Crystal & Space group & Method & Result \\
\hline
O7 P2 Pb1 Zn1 & No. 14 & r2SCAN shifted to the HSE06 gap + spin-orbit coupling & refractive index at long wavelengths 1.80; electronic permittivity 3.24; refractive index at 589 nm 1.83; birefringence at long wavelengths 0.028; birefringence at 589 nm 0.029; Abbe number 41 \\
ZnCoMnF6 & P-31c & r2SCAN+U & shear modulus 34.8 GPa; Young's modulus 93.3 GPa; Poisson ratio 0.34; density 4.51 g/cm³; hydrostatic bulk modulus 94.1 GPa; universal anisotropy index 0.64 \\
Ba1 Bi1 O14 P4 Rb3 & No. 4 & DFT (r2SCAN) & bulk modulus 36 GPa \\
N2 O1 Ti2 & No. 1 & DFT (r2SCAN) & energy above hull 65 meV/atom; cohesive energy 6.48 eV/atom; density 4.43 g/cm³ \\
Ca2 Ir4 Mg1 P3 & No. 115 & DFT (r2SCAN) & electrons per atom (filled shells, Ir 5d) 8.2; band centre from the Fermi level (filled shells, Ir 5d) -3.21 eV; electrons per atom (filled shells, P 3p) 3.8; band centre from the Fermi level (filled shells, P 3p) -5.15 eV \\
Ba6Bi3As & P21/c & DFT (r2SCAN) & r2SCAN gap without the coupling 0.86 eV \\
Ag1 Ca2 Ga7 & No. 99 & DFT (r2SCAN) & nearest neighbours (Ga–Ga) 2.47 Å; nearest neighbours (Ag–Ga) 2.54 Å; nearest neighbours (Ca–Ga) 3.20 Å; nearest neighbours (Ca–Ag) 3.22 Å \\
CaMnI4 & C2/m & r2SCAN+U+rVV10 & volume 37.1 Å³/atom \\
Cu1 Mn2 O6 & No. 162 & r2SCAN+U & electrons per atom (filled shells, Cu 3d) 9.0; band centre from the Fermi level (filled shells, Cu 3d) -4.56 eV; electrons per atom (filled shells, Mn 3d) 4.8; band centre from the Fermi level (filled shells, Mn 3d) -4.43 eV; electrons per atom (filled shells, O 2p) 4.8; band centre from the Fermi level (filled shells, O 2p) -3.48 eV \\
Ca5 Pu1 S6 & No. 12 & DFT (r2SCAN) & mean Bader basin volume (Ca) 13.4 Å³; mean Bader basin volume (Pu) 21.7 Å³; mean Bader basin volume (S) 31.7 Å³ \\
Sn5 Y1 & No. 59 & DFT (r2SCAN) & interband ε2 (3 eV) 15; interband ε2 (5 eV) 4.4 \\
Fr1 N2 Ta1 & No. 227 & DFT (r2SCAN) & nearest neighbours (Ta–N) 1.93 Å; nearest neighbours (Fr–N) 3.70 Å \\
Cr1 Li4 O6 Pt1 & No. 5 & r2SCAN shifted to the HSE06 gap & refractive index at 589 nm (at 3° from c) 2.31; refractive index at 589 nm (nearly perpendicular to the bc plane) 2.81; refractive index at 589 nm (along b) 3.10 \\
Bi1 Ru1 Sc2 & No. 123 & DFT (r2SCAN) & resistivity times mean free path along worst axis 33.1 ×10⁻¹⁶ Ω m² \\
delafossite CuGaO2 & R-3m & DFT (r2SCAN) & field gradient Vzz (Cu) -7.85 ×10²¹ V/m²; field gradient's asymmetry (Cu) 0.00; quadrupole coupling size (Cu) 41.7 MHz; highest NQR line (Cu) 20.9 MHz; field gradient Vzz (Ga) 2.92 ×10²¹ V/m²; field gradient's asymmetry (Ga) 0.00 \\
Be1 Hf2 N4 Sr1 & No. 63 & hybrid DFT (HSE06) & calculated band gap 1.56 eV \\